First-principles data

crystal, system, theory, remark, shortest Mo···Mo distance across the vacancy site [Å]
an O vacancy in a stack of amorphous Al2O3 between Mo(110) electrodes with 6.2 more O per nm², "1.2 Å from the electrode's outer plane at interface 2, at a site bonded to 1 Al + 3 Mo, 8.9×10¹³ per cm²", r2SCAN, one site in one model, 2.56